Calculated properties

Task: estimate the HSE06 on r2SCAN geometries result for an O atom (bonded to 1 Ga and 3 Zn; 3.74 Å from the defect) at interstitial H (charge -1; as H on metal; nearest metals Zn at 1.6 Å, Zn at 1.8 Å, Ga at 3.1 Å, Ga at 3.1 Å and Zn at 3.3 Å) in non-crystalline Ga-Zn oxide of metal composition Ga:Zn = 1:1 (remark: such values missed their lab check; a learned potential made the glass; usually not the lowest form at this charge).
Answer: quadrupole coupling C_Q of ¹⁷O -2.28 MHz

Q: What does PBEsol (partly with r2SCAN force constants) + T-matrix and Boltzmann transport give for Au on Ga's site in wurtzite GaN (P63mc) (charge -2, no free-carrier scattering, averaged over directions) (remark: the same calculation in r2SCAN missed its lab check on dopants that give free carriers; the defect's scattering is probably a little low; from a small supercell, whose images affect the defect strongly; rough, as an atom is too loosely held to be harmonic)?
A: The lattice thermal conductivity at 300 K (1e17 defects/cm³) is 222 W/(m K), the lattice thermal conductivity at 300 K (1e18 defects/cm³) is 210 W/(m K), the lattice thermal conductivity at 300 K (1e19 defects/cm³) is 161 W/(m K), the lattice thermal conductivity at 300 K (1e20 defects/cm³) is 65.9 W/(m K) and the lattice thermal conductivity at 300 K (1e21 defects/cm³) is 17.5 W/(m K).

Q: What does DFT-r2SCAN give for interstitial-type O defect near the boundary of non-crystalline Al2O3 on non-crystalline InGaZn4O7 (1.4 Å into the amorphous Al2O3 from interface 2, bonded to 2 Al + 1 In at charge +1, bonded to 2 Al + 1 In at charge -2, Fermi level at the VBM of amorphous InGaZn4O7, against O2 molecules) (remark: one site in one model; the defect moves or rebonds away from this site; not checked against measurements)?
A: The formation energy (charge -2) is 2.15 eV.

Task: estimate the DFT-r2SCAN result for Mg at the Σ11 (113)[1-10] STGB in bcc Mo (solute coverage of one atom per 0.99 nm²) (remark: only its sign was checked against measurements).
Answer: Rice-Wang change in the work of separation per solute atom (negative if embrittling) (solute left where the cleavage finds it) -0.53 eV and change in the work of separation per area (solute left where the cleavage finds it) -0.09 J/m²

Task: estimate the DFT (LDA) result for a bilayer of MoSSe (S-Mo-Se from the bottom) on MoSSe (Se-Mo-S from the bottom) sliding from AbA BcB to AbA CaC stacking (at -4% biaxial strain, sites lettered from the bottom, anions in capitals) (remark: the same calculation in r2SCAN+rVV10 missed its lab check).
Answer: width of a shear domain wall (Frenkel-Kontorova model) 4.01 nm

Task: estimate the HSE06 on r2SCAN geometries result for an O atom (bonded to 1 In and 3 Zn; 3.43 Å from the defect) at interstitial H (charge +1; as a hydroxyl; nearest metals Zn at 2.4 Å, Zn at 2.5 Å, Zn at 2.5 Å, Zn at 2.6 Å and Zn at 2.6 Å) in non-crystalline In-Zn oxide of metal composition In:Zn = 1:5 (remark: such values missed their lab check; a learned potential made the glass; includes a lasting rearrangement of the glass).
Answer: quadrupole coupling C_Q of ¹⁷O 2.16 MHz

Task: estimate the LAK on r2SCAN geometries result for a Ga atom (with a share of the trapped electrons; neighbours O at 1.88, 1.89 and 1.95 Å; nearest metal Zn at 2.46 Å; 1.91 Å from the defect) at an O vacancy (charge 0; the missing O was bonded to 1 Ga and 3 Zn; nearest metals Zn at 1.2 Å, Ga at 1.9 Å, Zn at 2.3 Å, Zn at 2.6 Å and Zn at 3.6 Å) in non-crystalline In–Ga–Zn oxide with [In]:[Ga]:[Zn] = 2:1:2 (remark: such values missed their lab check; a learned potential made the glass).
Answer: quadrupole coupling C_Q of ⁷¹Ga 19.5 MHz and field-gradient asymmetry η 0.73

Task: estimate the DFT-r2SCAN result for interstitial Co in W2N (I41/amd).
Answer: Bader charge of Co -0.89 e, magnetic moment of Co 0 μB, relaxation volume 14.6 Å³ and shortest Co-W distance 2.16 Å

Q: What does PBE0-D3(BJ)/SMD//B3LYP-D4 give for the aqueous cleavage of the Si-O bond of Si(OH)F2-OH by two HF (associative reaction path, 1 M etchant as a preformed complex, 3 added explicit waters) (remark: this method missed its lab check; in ωB97M-V/SMD it lies below a neighboring minimum, so is no barrier from that side)?
A: The Gibbs energy of the second transition state relative to the separated reactants (H transfer, 25 °C) is 9.2 kJ/mol.

Task: estimate the r2SCAN+rVV10 result for initially bare hexagonal La2O3(0001), after adsorbing 7.5 HCl per nm² (1.20 nm² cell) (remark: a rebuilt layer, which a real surface needn't reach).
Answer: mean Bader charge before the modification (lifted surface La bonded to 4 Cl of the added atoms) 2.09 e, mean Bader charge after the modification (lifted surface La bonded to 4 Cl of the added atoms) 2.12 e, mean length of the intact back bonds to O before the modification (lifted surface La bonded to 4 Cl of the added atoms) 2.597 Å and mean length of the intact back bonds to O after the modification (lifted surface La bonded to 4 Cl of the added atoms) 2.352 Å

Q: What does BEEF-vdW on rescaled rev-vdW-DF2 geometries give for the inward F diffusion step at the TiSi(210) surface terminated by Si and Ti (axes b < c < a, 1.0 F atoms/nm², from its most stable site up to 2.15 Å deep to that 2.15 to 4.3 Å deep) (remark: not checked against measurements; a host atom moved far off its site; the saddle leads to a state with a displaced host atom)?
A: The overall barrier (without zero-point energy) is 1.12 eV.

Task: estimate the r2SCAN+rVV10 result for the reaction Y-O + H2 → Y-H + H-O of one molecule with one Y-O bond in Y2O3 (amorphous) (one representative bond of length 2.49 Å between the attacked Y (bound to 5 O) and the departing O (bound to 4 Y, at 102°, 114° and 115° to the bond)) (remark: a learned potential made the glass; other bonds change too; the molecule falls apart with no barrier).
Answer: zero-point correction to the reaction energy (from the free gas and the empty glass) 0.21 eV

Q: What does DFT-r2SCAN give for near-interfacial V_O defect with one S atom added, a-HfO2 on a-SiO2 (at a depth of 0.3 Å in amorphous HfO2 from interface 1) (remark: one site in one model; the glass itself may hold the carrier; the same calculation in HSE06 missed its lab check)?
A: The transition level above valence band of amorphous HfO2 (0/-1) is 4.32 eV.

Task: estimate the RPBE on rescaled r2SCAN geometries result for a freestanding 1.3 nm thick membrane with (110) surface orientation, made of Al3Sc (scandium trialuminide) (Pm-3m, cubic) (9 atomic planes, Al termination on each side, ordered F adsorption on the top surface at 4.2 atoms nm⁻²) (remark: this method missed its lab check on elements' work functions).
Answer: work function (mean of the top and bottom faces) 3.96 eV

Task: estimate the harmonic transition-state theory on r2SCAN+rVV10//rev-vdW-DF2 result for the reaction Al(N(CH3)2)2(Me-amd)* → Al(N(CH3)2)(Me-amd)* + N(CH3)2* on Al/Cu-terminated θ-CuAl2(101) (Me-amd: N,N'-dimethylacetamidinate) (remark: the same calculation in rev-vdW-DF2 missed its lab check on barriers).
Answer: log10 of the forward rate constant in s⁻¹ (200 °C) 9.8, log10 of the forward rate constant in s⁻¹ (300 °C) 10.9, log10 of the forward rate constant in s⁻¹ (400 °C) 11.7, log10 of the backward rate constant in s⁻¹ (300 °C, per site at unit coverages) 2.9 and log10 of the reaction probability per collision from the gas (300 °C) 0.0

Q: What does r2SCAN + harmonic transition-state theory give for migration of the N interstitial in Mo2C (dimolybdenum carbide) (Pbcn, orthorhombic) (N on the C site with that atom kicked out in the ground state, along the fastest diffusion direction, [001], NH3 and H2 at 1 bar each, assuming a dilute solution and no compound formation) (remark: not checked against measurements; the lowest interstitial has a host atom off its site, which may take a high barrier to reach; in the undisturbed crystal it would dissolve less, bind to vacancies more strongly and perhaps move faster; one saddle of the network is mostly a move of host atoms, with an assumed prefactor; reaching this path from the most stable site may cost more)?
A: The log10 of the permeability in atoms/(m s) (100 °C) is -14.4, the log10 of the permeability in atoms/(m s) (400 °C) is 2.6 and the log10 of the permeability in atoms/(m s) (800 °C) is 10.6.

Task: estimate the ωB97M-V//ωB97X-D3(BJ) result for the prereaction complex for gas-phase formation of W(NH2)2F4 and HF from W(NH2)F5 and NH3 by protonolysis (spin multiplicity 1) (remark: not checked against measurements).
Answer: enthalpy at 298 K relative to the separated reactants -61.8 kJ/mol

Q: What does r2SCAN molecular dynamics give for one impact of a neutral 5 eV F atom on uncovered TiN(100) substrate (incident along the normal, aimed at a point 0.1 Å from the highest Ti atom, on a line that passes 0.10 Å from Ti 0.2 Å below the top and 0.10 Å from N 2.2 Å below the top, slab at 0 K) (remark: the total energy wasn't well conserved; one trajectory, not a mean)?
A: The kinetic energy of the atoms that stay (at the run's end, after 150 fs) is 2.16 eV, the gain in potential energy (at the run's end, after 150 fs) is 1.78 eV and the energy carried off by the damping that stands for the surrounding solid (at the run's end, after 150 fs) is 0.51 eV.

Q: What does r2SCAN+rVV10//rev-vdW-DF2 give for the reaction Rh(MeCp)(chd)* → Rh(cyclo[CH2CHCHCHCHCH])(MeCp)* + H* on Rh(211) precovered with 11.2 H per nm² (1.78 nm² cell, chd: 1,3-cyclohexadiene) (remark: the same calculation in rev-vdW-DF2 missed its lab check on clean surfaces' barriers; the barrier may be too low, as DFT didn't follow the whole path; DFT didn't follow the whole path; the slab's lower magnetic state isn't used)?
A: The energy of the transition state relative to the gas-phase reactant is -2.83 eV.

Task: estimate the RPBE//rev-vdW-DF2 result for N2H4* + CH3O* → CH3OH* + NH2NH* on HfN(100) (Hf/N termination) (remark: a lower minimum lies just before the saddle).
Answer: activation barrier from the separately adsorbed reactants 0.73 eV

Task: estimate the DFT-PBEsol result for perovskite-type SrTiO3 with 2 Er on the Ti sublattice and 1 vacancy on the O sublattice per 8 formula units (minimum-energy configuration among those examined, symmetry P1, at zero applied stress) (remark: not checked against measurements).
Answer: lowest zone-center optical phonon (39-atom cell, no LO-TO splitting) 47 cm-1 and highest zone-center optical phonon (39-atom cell, no LO-TO splitting) 816 cm-1

Task: estimate the transition-state theory with Eckart tunneling on ωB97M-V//ωB97X-D3(BJ) result for the gas-phase ligand exchange SnCl4 + BBr3 → SnBrCl3 + BBr2Cl (remark: not checked against measurements; part of the path wasn't followed, so the barrier may be higher).
Answer: log10 of the reaction probability per collision (100 °C, high-pressure limit) -12.0, log10 of the reaction probability per collision (200 °C, high-pressure limit) -10.6, log10 of the reaction probability per collision (300 °C, high-pressure limit) -9.7 and log10 of the reaction probability per collision (400 °C, high-pressure limit) -9.1

Task: estimate the RPBE on r2SCAN geometries result for a vacancy on the Ti site at the (0001) I2 SF in Ti (titanium) (P63/mmc, hexagonal) (remark: not checked against measurements).
Answer: segregation energy (on the site nearest the fault plane, negative if bound) -0.018 eV and segregation energy (on the lowest site near the fault, negative if bound) -0.041 eV

Q: What does r2SCAN-D4//ωB97X-D3(BJ) give for the gas-phase dissociative ionization e⁻ + HfMe(NMe2) → HfMe + NMe2⁺ (rearranged) + 2 e⁻ (remark: not checked against measurements; the spin-orbit correction may lower a closed shell slightly too much)?
A: The thermochemical threshold energy at 0 K is 9.89 eV.